DFT results

EuPd2Si2 (space group I4/mmm); HSE06+D3 (remark: in its own antiferromagnetic order); magnetic moment: 0.0 μB per atom
Mn3Sn (space group P63/mmc); r²SCAN+rVV10 (remark: in its own antiferromagnetic order); magnetic moment: 0.0 μB per atom
cubic Laves phase Co2Sc; B3LYP (remark: in its own antiferromagnetic order); magnetic moment: 0.0 μB per atom
Ni (space group Fm-3m); HSE06; magnetic moment: 0.9 μB per atom; vs experimental value: saturation moment per atom = 0.6 μB (bulk value)